Simulation summary

GeSi2Sn(11-20) surface in No. 160, d_slab = 8.2 Å, hydrogen termination by r2SCAN → electron affinity (EA) 3.40 eV
2H-I2Pb by LDA → calculated minimum vertical band gap 2.000 eV [measured: band gap 2.3 eV (hexagonal, 300 K, direct)]
rock salt NTi in No. 225, P dopant on a N site, sublattice concentration 1/16 by AM05 → DOS within ~0.4 eV of E_F 0.425 states/eV per atom
famatinite (Cu3S4Sb), neutral vacancy on the Cu sublattice (site 1 of 2), 32-atom simulation cell by rev-vdW-DF2 → DOS within ~0.4 eV of E_F 0.293 states/eV per atom
HfZrTiN3 in P3m1, F substituting for N (next to 3 Hf and 3 Zr), 1 in 12 by SevenNet-0 (machine-learned potential) → energy of substitution 0.35 eV
Pb4S4SeSn2Te in No. 5 by PBE → ΔE_f -0.47 eV/atom
AgLi2Sn2, (001) film, thickness t ≈ 10 Å (ordered-cell indices) by r2SCAN → work function φ 4.03 eV
cubic KO3Ta, Ti dopant on a Ta site, sublattice concentration 1/8 by PBE (remark: doubtful) → total spin moment per cell 0.320 μ_B, maximum site-projected spin moment 0.025 μ_B
SiSn in No. 36 by PBEsol → ω_max(Γ) of the simulation cell 343.5 cm-1, ΔE_mix vs. P63/mmc Si and P63/mmc Sn 139.5 meV per atom
2H-AlP(10-10) surface, film 13.4 angstroms in thickness by PBEsol → electron affinity (EA) 4.05 eV
MgSe2Zn in No. 166, Ga dopant on a Zn site, sublattice concentration 1/7 by r2SCAN → unit-cell edge length a 3.823 Å, lattice parameter c 18.75 Å, average distance from the impurity site to the 6 nearest atoms 2.685 Å, relative change in mean atomic volume 0.720 %
Al in No. 225 by PBE+D3(BJ) → bulk elastic modulus 85 GPa [measured: bulk modulus 75 GPa (293 K)]
AlGaN2(11-20) surface in No. 156, film 7.9 angstroms in thickness by HSE06@PBE → electron affinity (EA) 3.18 eV
HfS3 in No. 11, sheet, 2 layers thick by PBE+D3(BJ) → cleaving energy 0.42 J/m²
C2GeSi2Sn in No. 156 by LDA → elastic stiffness c33 294.1 GPa, elastic stiffness c44 49.12 GPa
CdMgO2 in No. 123 by rSCAN → VRH shear modulus G 76.46 GPa, VRH Young's modulus 197.4 GPa, energy relative to the composition-weighted average of CdO and MgO in their Fm-3m forms 168.9 meV per atom, polycrystalline Poisson's ratio ν (Hill average) 0.291, isotropic aggregate V_P 6.548 km s⁻¹, v_t (polycrystal) 3.555 km s⁻¹